First-principles data

* Ca substituting for Al at the (01-12) twin boundary in corundum Al2O3, charge -1, one solute atom per 0.98 nm²: DD-PBE0 (remark: not checked against measurements; no finite-size charge correction) segregation energy from a substitutional site in bulk Al2O3 (negative if bound) (most stable site) -1.18 eV